Calculated properties

Calculations on the reaction O-H* + Ru(cymene)(chd) → O-Ru(chd)(cymene·H)* (Ru(cymene)(chd) = (1,3-cyclohexadiene)(p-cymene)ruthenium) on a-SiO2 (4.1 OH/nm²) (slab cell with a surface area of 1.45 nm²) with r2SCAN+rVV10 (remark: one patch of a glass that a learned potential made; the reference surface relaxed to a lower form; the slab has a lower form) yield a H-C distance at the transition state (a bond that the reaction forms) of 1.28 Å, a Ru-O distance at the transition state (a bond that the reaction forms) of 3.29 Å, a O-H distance at the transition state (a bond that the reaction breaks) of 1.58 Å and a lower bound on the transition state's imaginary frequency of 113 cm-1.